When MoO2I* on tetragonal MoSi2(110) (Mo/Si termination) is calculated with rev-vdW-DF2, the shortest Mo-Si distance (adsorbate Mo, surface Si) is 2.39 angstrom, the shortest adsorbate-surface Mo-Mo bond length is 2.93 angstrom, the shortest I-Mo distance (adsorbate I, surface Mo) is 3.00 angstrom, the shortest O-Mo distance (adsorbate O, surface Mo) is 2.08 angstrom, the Mo–I bond length in the adsorbate is 2.88 angstrom and the max. Mo-O bond length (adsorbate) is 1.86 angstrom.